Computed values

- bare Ru(0001), surface Ru atom (bonded to 9 Ru, and to Si of the adsorbate; level with the adsorbate-free surface's top heavy atom) beside reacted Si(nPr)Cl3 (split into C3H7Cl2Si (on Ru) and Cl (on Ru)), coverage 0.99 per nm²: PBEsol ΔSCF on r²SCAN+rVV10 geometries (remark: its lab check passed, but had no case like this; other products may be lower) Ru 3d5/2 BE (vs. E_F, one-point calibration to experiment) 279.62 eV, Ru 3d5/2 binding energy shift relative to the substrate peak -0.38 eV